{"compound": "gaseous BHF2", "system": "name: difluoroborane", "method": "binary-encounter-Bethe (BEB) theory on Hartree-Fock orbitals with an ωB97M-V threshold", "remark": "not checked against measurements", "total EI cross section (15 eV) [Å²]": 0.0369, "total EI cross section (20 eV) [Å²]": 0.350, "total EI cross section (30 eV) [Å²]": 1.51, "total EI cross section (50 eV) [Å²]": 2.83, "total EI cross section (70 eV) [Å²]": 3.41, "total EI cross section (100 eV) [Å²]": 3.67}
{"compound": "gaseous c-C4F8O", "system": "name: octafluorotetrahydrofuran", "method": "binary-encounter-Bethe (BEB) theory on Hartree-Fock orbitals with an ωB97M-V threshold", "remark": "not checked against measurements; its ionization threshold is unsure", "total EI cross section (15 eV) [Å²]": 0.103, "total EI cross section (20 eV) [Å²]": 0.636, "total EI cross section (30 eV) [Å²]": 4.09, "total EI cross section (50 eV) [Å²]": 9.06, "total EI cross section (70 eV) [Å²]": 11.5, "total EI cross section (100 eV) [Å²]": 12.9}
{"compound": "gaseous N2O", "system": "name: nitrous oxide", "method": "binary-encounter-Bethe (BEB) theory on Hartree-Fock orbitals with an ωB97M-V threshold", "remark": "not checked against measurements", "total EI cross section (15 eV) [Å²]": 0.225, "total EI cross section (20 eV) [Å²]": 0.726, "total EI cross section (30 eV) [Å²]": 1.94, "total EI cross section (50 eV) [Å²]": 3.25, "total EI cross section (70 eV) [Å²]": 3.77, "total EI cross section (100 eV) [Å²]": 3.96}
{"compound": "gaseous SOF4", "system": "name: thionyl tetrafluoride", "method": "binary-encounter-Bethe (BEB) theory on Hartree-Fock orbitals with an ωB97M-V threshold", "remark": "not checked against measurements", "total EI cross section (15 eV) [Å²]": 0.0686, "total EI cross section (20 eV) [Å²]": 0.472, "total EI cross section (30 eV) [Å²]": 2.36, "total EI cross section (50 eV) [Å²]": 4.95, "total EI cross section (70 eV) [Å²]": 6.20, "total EI cross section (100 eV) [Å²]": 6.89}
{"compound": "gaseous BH3", "system": "name: borane", "method": "binary-encounter-Bethe (BEB) theory on Hartree-Fock orbitals with an ωB97M-V threshold", "remark": "not checked against measurements", "total EI cross section (15 eV) [Å²]": 0.312, "total EI cross section (20 eV) [Å²]": 1.12, "total EI cross section (30 eV) [Å²]": 2.32, "total EI cross section (50 eV) [Å²]": 3.14, "total EI cross section (70 eV) [Å²]": 3.24, "total EI cross section (100 eV) [Å²]": 3.07}
{"compound": "gaseous NiF2", "system": "name: nickel difluoride", "method": "binary-encounter-Bethe (BEB) theory on Hartree-Fock orbitals with an ωB97M-V threshold", "remark": "not checked against measurements; Hartree-Fock's electronic state may differ from DFT's", "total EI cross section (15 eV) [Å²]": 0.0374, "total EI cross section (20 eV) [Å²]": 0.585, "total EI cross section (30 eV) [Å²]": 1.95, "total EI cross section (50 eV) [Å²]": 3.50, "total EI cross section (70 eV) [Å²]": 4.22, "total EI cross section (100 eV) [Å²]": 4.63}
{"compound": "gaseous [AlF3]2", "system": "name: aluminium trifluoride dimer", "method": "binary-encounter-Bethe (BEB) theory on Hartree-Fock orbitals with an ωB97M-V threshold", "remark": "not checked against measurements; its ionization threshold is unsure", "total EI cross section (15 eV) [Å²]": 0.00494, "total EI cross section (20 eV) [Å²]": 0.586, "total EI cross section (30 eV) [Å²]": 3.34, "total EI cross section (50 eV) [Å²]": 6.65, "total EI cross section (70 eV) [Å²]": 8.19, "total EI cross section (100 eV) [Å²]": 9.00}
{"compound": "gaseous AuF2", "system": "name: gold difluoride", "method": "binary-encounter-Bethe (BEB) theory on Hartree-Fock orbitals with an ωB97M-V threshold", "remark": "not checked against measurements; its ionization threshold is unsure; Hartree-Fock's electronic state may differ from DFT's", "total EI cross section (15 eV) [Å²]": 0.129, "total EI cross section (20 eV) [Å²]": 1.06, "total EI cross section (30 eV) [Å²]": 3.21, "total EI cross section (50 eV) [Å²]": 5.39, "total EI cross section (70 eV) [Å²]": 6.26, "total EI cross section (100 eV) [Å²]": 6.64}
{"compound": "gaseous GaF3(CO)", "system": "name: carbonyltrifluorogallium", "method": "binary-encounter-Bethe (BEB) theory on Hartree-Fock orbitals with an ωB97M-V threshold", "remark": "not checked against measurements; its ionization threshold is unsure", "total EI cross section (15 eV) [Å²]": 0.0495, "total EI cross section (20 eV) [Å²]": 0.747, "total EI cross section (30 eV) [Å²]": 3.07, "total EI cross section (50 eV) [Å²]": 5.78, "total EI cross section (70 eV) [Å²]": 7.03, "total EI cross section (100 eV) [Å²]": 7.68}
{"compound": "gaseous n-C3F7OCH3", "system": "name: heptafluoropropyl methyl ether", "method": "binary-encounter-Bethe (BEB) theory on Hartree-Fock orbitals with an ωB97M-V threshold", "remark": "not checked against measurements", "total EI cross section (15 eV) [Å²]": 0.172, "total EI cross section (20 eV) [Å²]": 1.13, "total EI cross section (30 eV) [Å²]": 5.09, "total EI cross section (50 eV) [Å²]": 10.2, "total EI cross section (70 eV) [Å²]": 12.6, "total EI cross section (100 eV) [Å²]": 13.8}
{"compound": "gaseous RuO4", "system": "name: ruthenium tetroxide", "method": "binary-encounter-Bethe (BEB) theory on Hartree-Fock orbitals with an ωB97M-V threshold", "remark": "not checked against measurements; its ionization threshold is unsure; Hartree-Fock's electronic state may differ from DFT's", "total EI cross section (15 eV) [Å²]": 0.368, "total EI cross section (20 eV) [Å²]": 1.65, "total EI cross section (30 eV) [Å²]": 4.27, "total EI cross section (50 eV) [Å²]": 7.04, "total EI cross section (70 eV) [Å²]": 8.11, "total EI cross section (100 eV) [Å²]": 8.55}
{"compound": "gaseous CH3CF3", "system": "name: 1,1,1-trifluoroethane", "method": "binary-encounter-Bethe (BEB) theory on Hartree-Fock orbitals with an ωB97M-V threshold", "remark": "not checked against measurements", "total EI cross section (15 eV) [Å²]": 0.0542, "total EI cross section (20 eV) [Å²]": 0.718, "total EI cross section (30 eV) [Å²]": 2.79, "total EI cross section (50 eV) [Å²]": 5.26, "total EI cross section (70 eV) [Å²]": 6.29, "total EI cross section (100 eV) [Å²]": 6.75}